We ran HSE06 hybrid DFT on InAl3P2As2 (R3m) and found that its volume per atom is 22.9 A^3/atom.

When Na2LaInTe4 (P2/m) is calculated with M05-2X, the calculated minimum vertical band gap is 2.911 eV.